DFT results

When interstitial K (K_i) in KTbS2 (space group No. 166) (in the growth environment that most promotes this defect) is calculated with r2SCAN+rVV10 with HSE06 band edges, the E_f(q = +1, EF = E_VBM) is -0.67 eV and the E_f(q = 0, EF = E_VBM) is 2.46 eV. When the SrAl2H2(01-11) surface (space group No. 164) (top layer H, then Al) is calculated with r²SCAN, the WF is 3.67 eV. When the Nb5Te4(110) surface (space group No. 87) (top layer Te, then Nb) is calculated with r²SCAN, the out-of-plane displacement of outer tellurium atoms (positive away from the slab centre) is 0.01 angstrom. We ran r2SCAN with HSE06 band edges on a H interstitial defect (H_i) in HfOS (hafnium oxysulfide) (space group No. 198) (in the growth environment that most promotes this defect) and found that its E_f(q = +1, EF = E_VBM) is -0.27 eV, its E_f(q = 0, EF = E_VBM) is 3.20 eV and its E_f(q = -1, EF = E_VBM) is 5.41 eV.